DFT results

r2SCAN+rVV10 gives tetragonal LiAlBr4 [I-4, tetragonal] a nearest neighbours (Al–Br) of 2.32 Å and a nearest neighbours (Li–Br) of 2.52 Å.
r2SCAN predicts that tetragonal Mn5GeB2 [I4/mcm, tetragonal] has a nearest neighbours (B–B) of 1.89 Å, a nearest neighbours (Mn–B) of 2.18 Å and a nearest neighbours (Mn–Ge) of 2.45 Å.
r2SCAN gives tetragonal Pt3ZnAl2 [P4/mmm, tetragonal] a nearest neighbours (Pt–Al) of 2.61 Å and a nearest neighbours (Pt–Zn) of 2.74 Å.
r2SCAN predicts that monoclinic GaCr5S8 [Cm, monoclinic] has a nearest neighbours (Cr–S) of 2.34 Å and a nearest neighbours (Ga–S) of 2.91 Å.
r2SCAN predicts that tetragonal Ba2MgGa3Sn4 [P-4m2, tetragonal] has a nearest neighbours (Ga–Sn) of 2.72 Å, a nearest neighbours (Mg–Sn) of 2.90 Å and a nearest neighbours (Ba–Sn) of 3.71 Å.
r2SCAN predicts that monoclinic Sc2TaC3 [C2/m, monoclinic] has a nearest neighbours (Ta–C) of 2.21 Å and a nearest neighbours (Sc–C) of 2.27 Å.
r2SCAN predicts that tetragonal TaNi2Cu [I4/mmm, tetragonal] has a nearest neighbours (Ni–Cu) of 2.58 Å and a nearest neighbours (Ta–Ni) of 2.58 Å.
r2SCAN gives PbCePa2O8 [I-4m2] a nearest neighbours (Pa–O) of 2.30 Å, a nearest neighbours (Ce–O) of 2.38 Å and a nearest neighbours (Pb–O) of 2.50 Å.
r2SCAN predicts that trigonal Li3Rh2Al4 [P-3m1, trigonal] has a nearest neighbours (Li–Al) of 2.54 Å, a nearest neighbours (Li–Li) of 2.55 Å and a nearest neighbours (Rh–Al) of 2.56 Å.
r2SCAN predicts that monoclinic Ta2Te [C2/m, monoclinic] has a nearest neighbours (Ta–Ta) of 2.77 Å and a nearest neighbours (Ta–Te) of 2.79 Å.
r2SCAN+U+rVV10 predicts that trigonal Rb3TlMn2Br9 [P-3m1, trigonal] has a nearest neighbours (Mn–Br) of 2.62 Å, a nearest neighbours (Tl–Br) of 2.89 Å and a nearest neighbours (Rb–Br) of 3.82 Å.
r2SCAN+rVV10 predicts that rhombohedral Tl4MgU3Te8 [R-3m, rhombohedral] has a nearest neighbours (Mg–Te) of 3.04 Å, a nearest neighbours (U–Te) of 3.12 Å and a nearest neighbours (Tl–Te) of 3.41 Å.